Calculated properties

InAlO3 (R3c), (11-20) surface, 10.3 Å film by PBE+D3(BJ) -> ionization potential 6.60 eV
TiSSe (P63mc), sheet, 4 layers by r2SCAN+rVV10 (remark: doubtful) -> ionization potential 5.94 eV
Ga6Se3TeS2, sheet by HSE06 (remark: doubtful) -> ionization potential 6.39 eV
wurtzite aluminum monophosphide (P6<sub>3</sub>mc), (11-20)-oriented surface, 9.7 Å thick layer by PBEsol -> ionization potential 5.81 eV
Ga<sub>3</sub>PAs<sub>2</sub> (P3m1), (11-20)-oriented surface, 3.9 Å thick layer by PBE0@PBE -> ionization potential 6.08 eV
CdZnO2 (Pmn21), (100) surface, 6.8 Å film by PBEsol+D3(BJ) -> ionization potential 5.70 eV
Hf<sub>2</sub>SnS<sub>6</sub> (C2/m), sheet, layer number N = 1 by HSE06@PBE -> ionization potential 7.15 eV
ordered W<sub>0.5</sub>Mo<sub>0.5</sub>S<sub>2</sub> (Pmmn), sheet, layer number N = 1 by rev-vdW-DF2 -> ionization potential 6.03 eV
Mg<sub>5</sub>ZnO<sub>6</sub> (C2/m), (100)-oriented surface, 12.7 Å thick layer by vdW-DF2 -> ionization potential 5.31 eV
rock-salt BaSe (Fm-3m), (001) surface, 16.7 Å film by r2SCAN+D3(BJ) -> ionization potential 4.41 eV [experiment: BaSe (cubic, Fm-3m): ionisation energy 4.7 eV (298 K, photoelectric threshold)]
ordered Ba<sub>0.5</sub>Sr<sub>0.5</sub>F<sub>2</sub> (R-3m), (11-20)-oriented surface, 6.5 Å thick layer by PBEsol -> ionization potential 5.74 eV
indium monoantimonide, (10-10) film, ~12 Å thick by PBE+D3 -> ionization potential 4.48 eV